Simulation summary

Br2CaClNa [Cmcm] by DFT (PBEsol) -> volume 27.1 Å^3/atom
GaNiP [F-43m], cell parameters taken from NiAlP by SOGGA11 -> magnetization M 0.00 μB/atom
PRuSc [P-62m] by DFT (PBEsol) -> volume 14.6 Å^3/atom
PdTa3 [Pm-3n] by optB88-vdW -> volume 17.5 Å^3/atom